DFT results

1. a-InGaZnO₄ at a low density of 5.53 g/cm³, O atom (bonded to 1 In and 2 Ga; 3.90 Å from the defect) at interstitial H (charge -1; as H on metal; nearest metals Zn at 1.6 Å, Ga at 2.0 Å, Zn at 3.0 Å, Zn at 3.1 Å and In at 3.2 Å): r2SCAN (remark: not checked against measurements; a learned potential made the glass; usually not the lowest form at this charge; without the cell's charged background, about 0.2 eV higher per unit of positive charge; with the core hole its sign may differ) initial-state O 1s binding energy relative to the average for oxygen in the defect-free film -0.58 eV, ΔE_B(O 1s, initial state) with respect to the same site in the defect-free cell -0.36 eV